Calculated properties

1. monoclinic PbLi2O3 (C2/c, no. 15): GW (G0W0 from r2SCAN) computed minimum direct band gap 2.76 eV, Z factor at the valence band edge 0.74, quasiparticle residue at the bottom of the conduction band 0.78, computed E_gap with SO coupling 2.56 eV, computed minimum direct band gap with spin-orbit coupling 2.76 eV
2. Cs2LiYBr6 (R-3m): r2SCAN+rVV10 electron band mass 2.30 m_0
3. CuMoO4-III (P-1): r2SCAN shifted to the HSE06 gap refractive index at 589 nm at 34° to the c axis 2.28, refractive index for 589 nm light polarised at an angle of 24° to the b-axis 2.58, index of refraction at 39° to the a-axis for a wavelength of 589 nm 2.71
4. orthorhombic Zn3Sc (Cmcm, no. 63): DFT (r2SCAN) mean Bader charge on scandium atoms 1.54 e, mean Bader charge on zinc atoms -0.51 e
5. AgMnOTe (P4/nmm): DFT (r2SCAN) reflectance at 450 nm 29 %, reflectance at 550 nm 19 %, reflectance at 633 nm 15 %, reflectance at 650 nm 21 %
6. trigonal Pu2MgBa3O9 (P-3m1, no. 164): r2SCAN+U total magnetic moment per atom 0.0 μ_B/atom
7. monoclinic AgCeKSe3 (P21/m, no. 11): r2SCAN+rVV10 electron m* (∥ b) 34 m_0
8. cubic Zn3Sc3C (Fd-3m, no. 227): DFT (r2SCAN) unscreened plasma energy of the conduction electrons 1.77 eV, first (lowest) plasmon energy 14.05 eV, localized surface plasmon resonance quality factor −ε1/ε2 at 633 nm 0.19, solar energy absorption of an opaque layer 47 %, luminous transmittance T_lum for a 10 nm thin film 31 %, avg. Im ε_inter for λ from 800 to 2500 nm 33